crystal  symmetry  system  functional  total spin moment m$_{s}$ of the cell [μ_B]  largest atomic spin magnetic moment [μ_B]
rhombohedral K$_{2}$ScTlBr$_{6}$  R3, #146  neutral point defect V$_{Br}$ (site 2 of 2), 30-atom host supercell  DFT (PBEsol)  1  0.305